Compound & System & Theory & Remark & Work function Φ [eV] \\
\hline
HfSTe & sheet & LDA & - & 5.08 \\
GeBi$_{2}$SeTe$_{3}$ & ultrathin sheet, bilayer, one layer rotated by 180°, Se over deeper-lying Te & rVV10 & doubtful & 4.22 \\
PtNiSe2 & sheet, two layers, turned 180°, Se over Ni & LDA & doubtful & 5.27 \\
GeSb$_{2}$Se$_{4}$ & ultrathin sheet, bilayer, parallel stacking, Se above subsurface Se & LDA & doubtful & 4.81 \\